DFT results

alpha-cristobalite SiO2 (101) surface carrying 4.9 × 10¹⁴ single silanols/cm², band of the skeletal bend at CH bonded to two C and O (mixed with the skeletal bend at Hf bonded to five O; rock of CH3 bonded to C; the higher in wavenumber of 2 such; 4 modes per cell) at the reacting site after the step O-H* + Hf(OiPr)4 → O-Hf(OiPr)3* + iPrOH, computational cell 1.6 nm² in area | r2SCAN+rVV10 (remark: not checked against measurements; the product may have lower forms) | infrared intensity (per cell, field normal to the surface): 25 km/mol
4H-carborundum, fluorine-magnesium pair (F_C–Mg_Si), 4H polytype, charge 0, spin 1/2, on the hexagonal site of C and the quasi-cubic site of Si, about C1 symmetry, nucleus: Si with 4 C at 1.88 to 1.89 Å, 2.92 Å from the atom with the most spin | DD-PBE0 on HSE06 geometries (remark: this charge is never the stable one) | net spin on the atom (in its Voronoi cell): 0.022 electrons
parallel bilayer of CdI2-type PbCl2 midway between AbC AbC and AbC BcA stacking, stacking sequence read from the bottom up, capital letters denote anions | HSE06-D3(BJ) on r2SCAN+rVV10 geometries (remark: not checked against measurements; sensitive to the layer spacing, which this method didn't relax) | energy relative to AbC AbC stacking: 21.69 meV per unit cell
PtSSe (S-Pt-Se from the bottom) on PtS2 bilayer in AbC CbA stacking, sites labeled bottom to top, uppercase for anions and lowercase for cations, strained to the same lattice parameter | LDA (remark: not checked against measurements) | energy relative to AbC AcB stacking: 126.40 meV per unit cell | interlayer spacing between the facing atomic planes: 3.620 Å | electrostatic potential step (vacuum above minus below): 666.7 mV
six-coordinated surface site of GaF3(01-12), top Ga atom (originally bonded to 6 F) carrying 3 NMe2 (the surface has 3 F fewer), periodic surface cell, 2.01 nm² in area | r2SCAN+rVV10 (remark: a state may be metastable) | Bader charge of the Ga atom: 1.81 e | total Bader charge of the ligands: -1.09 e | outward displacement of the Ga atom: 2.02 Å | number of the Ga atom's remaining bonds to the surface: 0
MgZnSe2 [P-4m2], substitutional strontium impurity at the magnesium site (Sr_Mg), ordered alloy, chemical potentials referenced to the elemental phases | rev-vdW-DF2 with HSE06 band edges (remark: not converged with the cell's size; not checked against measurements) | formation energy with Fermi level in mid gap: -0.11 eV | most stable charge with Fermi level in mid gap: 0.00 e
ligand redistribution HfH2(CH3O)2(g) + SiH4(g) → HfH3(CH3O)(g) + SiH3OCH3(g) | ωB97M-V//ωB97X-D3(BJ) (remark: not checked against measurements) | reaction enthalpy at 298 K: 118.9 kJ/mol | Gibbs energy of reaction at 100 °C and 1 bar: 116.7 kJ/mol | Gibbs energy of reaction at 200 °C and 1 bar: 115.5 kJ/mol | Gibbs energy of reaction at 300 °C and 1 bar: 114.1 kJ/mol | Gibbs energy of reaction at 400 °C and 1 bar: 112.6 kJ/mol
In-Ga-Zn oxide (amorphous, 2:3:1 metal atomic ratio), O atom (bonded to 1 In, 2 Ga and 1 Zn at 1.89 to 2.19 Å), quenched, defect-free, sample ID 5 | HSE06 on r2SCAN geometries (remark: such values missed their lab check; a learned potential made the glass) | quadrupole coupling C_Q of ¹⁷O: 4.37 MHz
oxygen vacancy (V_O) in the vicinity of the Al2SiO5/GaN(0001) interface, 2.6 Å into amorphous Al2SiO5 from interface 1 (Ga face, (0001), of GaN), site bonded to 2 Si, E_F at the GaN VBM, relative to O2 molecules | r²SCAN (remark: one site in one model; not converged with the cell's size; not checked against measurements) | formation energy (charge +1): 4.03 eV
a bilayer of MoSiGeN4 (N-Si-N-Mo-N-Ge-N from the bottom) sliding from AbBcBbA BcCaCcB to AbBcBbA CaAbAaC stacking, sites lettered from the bottom, anions in capitals | LDA (remark: not checked against measurements) | lattice constant (fixed at the lone layer's): 2.927 Å | change in the electrostatic potential step (vacuum above minus below): -261.8 mV | switchable 2D polarization (half the magnitude of the change in the vertical dipole per area): 1.159 pC/m | sliding barrier (out of AbBcBbA CaAbAaC stacking): 15.13 meV per unit cell | sliding barrier per area (out of AbBcBbA CaAbAaC stacking): 2.038 meV/Å² | sliding barrier (out of AbBcBbA BcCaCcB stacking): 8.73 meV per unit cell
otherwise bare AlSb(110), reaction AsH3(g) + CH3* → AsH2* + CH4(g) (exchange with a surface group; the molecule's H atom bonds to the surface group's C atom, and the rest of the molecule stays on the surface) at a surface Al atom, neighbouring Sb site occupied by H, cell area 1.61 nm² | r2SCAN+rVV10 | Bader charge of the reacting C atom at the transition state: -0.69 e | Bader charge of the reacting As atom at the transition state: 0.01 e | Bader charge of the reacting H atom at the transition state: 0.18 e
N/F anion-codoped Pca21 ZrO2, N on 1.56% and F on 1.56% of the anion sublattice, no applied stress, Zr32O62NF supercell, polarization reversed uniformly by way of the tetragonal phase | LDA (remark: not checked against measurements) | switching barrier: 38.3 meV per formula unit | energy of the reversed state relative to the start, with the dopants left in place: 2.4 meV per formula unit | spontaneous polarization (half the charge switched along c): 54.5 μC/cm²
ZB gallium(III) arsenide, copper-sulfur pair (Cu_Ga–S_As), q = -1 | r²SCAN (remark: such values missed their lab check, which had only other elements; one k-point can split like atoms by about 0.3 eV) | initial-state Ga 2p binding-energy shift from the perfect crystal (mean over 3 atoms 3.0 Å from the defect's centre): 0.22 eV | initial-state Ga 2p binding-energy shift from the perfect crystal (mean over 6 atoms 4.2 Å from the defect's centre): -0.38 eV
baddeleyite (zirconium oxide), nitrogen-nitrogen pair (N_O–N_O), charge -1, spin 1/2, on the O site with 4 Zr at a mean 2.21 Å and the O site with 4 Zr at a mean 2.21 Å, about Ci symmetry, nucleus: Zr with 6 O at 2.07 to 2.27 Å and 1 N at 2.27 Å, 2.27 Å from the atom with the most spin, mean of 2 alike | r2SCAN on HSE06 geometries (remark: this charge is never the stable one; the isotropic part is numerically unsure by about 3 MHz; the isotropic part lacks core polarization; in a test radical the isotropic part was over 25% off the all-electron value) | isotropic ⁹¹Zr hyperfine coupling a: -11.0 MHz
rutile germanium oxide [P42/mnm], Mo_i diffusion, path: the lowest for long-range travel along one line, charge +2 | r²SCAN (remark: a rival form or path lies close; not checked against measurements) | migration volume (positive if pressure raises the barrier): -4.3 Å³
isolated Sr atom on substrate-free 1H-MoSe2 single layer with a through-thickness Se divacancy, one Se atom missing from each face at the same lateral site, at the saddle point for penetration through the sheet | r2SCAN+rVV10 | distance from the sheet's mid-plane: 0.71 Å | Bader charge of Sr: 1.38 e | Hirshfeld moment of Sr: 0.27 μB | net spin moment: 2 μB | shortest Sr-Se distance: 3.08 Å | shortest Sr-Mo distance: 3.08 Å
wurtzite aluminium nitride [P63mc], substitutional tungsten impurity at the aluminum site (W_Al), charge +2, spin 1/2, about Cs symmetry, nucleus: N with 1 W at 1.96 Å and 3 Al at 1.96 Å, 1.96 Å from the atom with the most spin | PBEsol on HSE06 geometries | isotropic ¹⁴N hyperfine coupling a: -2.59 MHz | axial ¹⁴N hyperfine coupling b (A∥ = a + 2b): 3.17 MHz | quadrupole coupling eQVzz/h of ¹⁴N: -0.73 MHz | net spin on the atom (in its Voronoi cell): 0.071 electrons
reaction Ru(hfac)2(CO)2* → Ru(hfac)2(CO)* + CO* on Ru(0001) precovered with 15.7 Zn per nm², 1.59 nm² cell, hfac: hexafluoroacetylacetonate | r2SCAN+rVV10//rev-vdW-DF2 (remark: the same calculation in rev-vdW-DF2 missed its lab check on clean surfaces' barriers) | activation barrier from the adsorbed reactant: 1.64 eV | energy of the transition state relative to the gas-phase reactant: 1.00 eV
In-Ga-Zn oxide (amorphous, 2:1:2 metal atomic ratio), Zn atom (neighbours O at 1.92, 1.96 and 1.97 Å; H at 1.87 Å; nearest metal In at 2.96 Å; 1.87 Å from the defect) at an O vacancy holding one H (charge +1; as H on metal; the missing O was bonded to 2 In and 1 Zn; nearest metals In at 2.0 Å, Zn at 2.1 Å, In at 2.1 Å, Zn at 2.9 Å and Ga at 3.6 Å) | HSE06 ΔSCF on r2SCAN geometries (remark: not checked against measurements; a learned potential made the glass; without the cell's charged background, about 0.2 eV higher per unit of positive charge) | core-level Zn 2p binding-energy shift (relative to its element's mean in the defect-free film): 0.70 eV
CuInP2S6-type monolayer of CuBiP2S6, in a form with the mobile ion in the middle plane, moved towards the other metal, on the polar form's lattice | LDA (remark: not checked against measurements) | energy relative to the polar form: 152.95 meV per 10-atom cell
ligand redistribution MoI4(g) + SiCl4(g) → MoClI3(g) + SiCl3I(g) | transition-state theory with Eckart tunneling on PW6B95-D3(BJ)//ωB97X-D3(BJ) (remark: not checked against measurements) | log10 of the rate constant in cm³ molecule⁻¹ s⁻¹ (100 °C, high-pressure limit): -28.5 | log10 of the rate constant in cm³ molecule⁻¹ s⁻¹ (200 °C, high-pressure limit): -25.6 | log10 of the rate constant in cm³ molecule⁻¹ s⁻¹ (300 °C, high-pressure limit): -23.7 | log10 of the rate constant in cm³ molecule⁻¹ s⁻¹ (400 °C, high-pressure limit): -22.3
the aqueous cleavage of the Si-Si bond of SiF-Si at a corner of a ten-atom cage cut from silicon and capped with H, as on a (111) face (a cluster model of silicon) by F⁻ with NH4⁺, 3 further explicit waters, etchant at 1 mol/L, its parts already together, associative path | r2SCAN-D4/SMD//B3LYP-D4 (remark: this method missed its lab check; B3LYP-D4 and ωB97M-V disagree, so the saddle may be misplaced) | Gibbs energy barrier at 25 °C (largest rise from the reactants or any minimum reached first): 84.5 kJ/mol | log10 of the Eyring rate per bond in s⁻¹ (25 °C, 1 mol/L of preassociated etchant): -2.0
gas-phase ion-pair formation e⁻ + CrCp(CO)(NO) → Cr(CO)(NO)⁺ + Cp⁻ + e⁻ | B2GP-PLYP-D3(BJ)//ωB97X-D3(BJ) (remark: not checked against measurements) | thermochemical threshold energy at 0 K: 8.56 eV
layered hexagonal GaN co-doped with 4.17 cat% Li and 4.17 cat% Nb, held flat, fully relaxed, single Ga44Li2Nb2N48 SQS | HSE06 on r2SCAN+rVV10 geometries (remark: this method missed its lab check) | theoretical band gap (counting any defect levels): 2.6 eV
normal Ga-O bond in the near-interface region of SiO2 on the polar faces of GaN, 0.0 Å into the GaN from interface 1, the Ga face, (0001), of GaN against SiO2, total charge 0, reaction: among the atoms of Ga-O + HF, a step that breaks Ga-O, Ga-F and O-H and forms Ga-F, Ga-O and O-H | r2SCAN+rVV10 + transition-state theory with a kT/h prefactor (remark: one path at one site in one model; a more direct path may be much lower; may include a change elsewhere in the stack; not checked against measurements) | log10 of the zero-point-corrected forward rate per second (at 125 °C): 7.3 | log10 of the zero-point-corrected forward rate per second (at 400 °C): 9.8 | log10 of the zero-point-corrected reverse rate per second (at 125 °C): -0.9 | log10 of the zero-point-corrected reverse rate per second (at 400 °C): 5.0
(111) face of bare platinum, ordered monolayer of the phosphonic acid C12H11O3P (R-PO(OH)2 → RPO3H* + ½ H2, R = biphenyl-4-yl), packing density 5 molecules/nm², 2 per supercell | r2SCAN+rVV10 on rev-vdW-DF2 geometries (remark: this kind of calculation missed its lab check; such changes were mostly too negative; includes a rearrangement of the surface) | change in work function on coating: -2.71 eV
amorphous Ga-Zn oxide (Ga:Zn = 2:1), O atom (bonded to 3 Ga; 3.10 Å from the defect) at an O vacancy (charge +2; the missing O was bonded to 2 Ga and 2 Zn; nearest metals Ga at 2.1 Å, Ga at 2.3 Å, Zn at 2.4 Å, Zn at 2.7 Å and Ga at 3.6 Å) | r²SCAN (remark: such values missed their lab check; a learned potential made the glass; the sign means little, as η is near 1) | quadrupole coupling C_Q of ¹⁷O: 4.01 MHz | field-gradient asymmetry η: 0.92
α-gallium(III) nitride, iron-beryllium pair (Fe_Ga–Be_i), most favourable atomic arrangement for each defect charge | HSE06 (remark: not checked against measurements) | transition level above valence band (+2/+1): 1.19 eV | pressure coefficient of the transition level's height above the valence band (+2/+1): -5 meV/GPa | pressure coefficient of the transition level's depth below the conduction band (+2/+1): 43 meV/GPa
2H-WS2 [P63/mmc], N on S's site next to a vacancy of S, 2H polytype, at the measured lattice, charge +1, C3v symmetry | HSE06 | mean distance from N to 3 W neighbours (for the defect's N): 1.933 Å
amorphous Ga-Zn oxide (Ga:Zn = 1:2), Zn atom (bonded to 4 O and 1 H; to 4 O without the defect; 1.96 Å from the defect) at interstitial H (charge -1; as H on metal; nearest metals Zn at 1.6 Å, Zn at 2.0 Å, Zn at 2.7 Å, Zn at 2.9 Å and Zn at 3.0 Å) | HSE06 on r2SCAN geometries (remark: such values missed their lab check; a learned potential made the glass; usually not the lowest form at this charge; includes a lasting rearrangement of the glass) | quadrupole coupling C_Q of ⁶⁷Zn: 20.5 MHz
aqueous cleavage of the Si-C bond of SiF3-CH2SiH3 (a cluster model of SiC or SiCO) by water (helped by ethylenediamine), associative attack at 1 molar etchant, with 3 more water molecules included explicitly | ωB97M-V/C-PCM//B3LYP-D4 (remark: this method missed its lab check; the change with temperature is unreliable) | log10 of the Eyring rate per bond in s⁻¹ (80 °C, 1 mol/L of etchant): -7.7
indium gallium oxide (amorphous, 1 In per 1 Ga), Ga atom (neighbours O at 1.88, 1.93, 1.95, 1.98 and 2.06 Å; nearest metal Ga at 2.93 Å), quenched, defect-free, sample ID 8 | r2SCAN ΔSCF (remark: not checked against measurements; a learned potential made the glass) | core-level Ga 2p binding-energy shift (relative to its element's mean in the defect-free film): -0.40 eV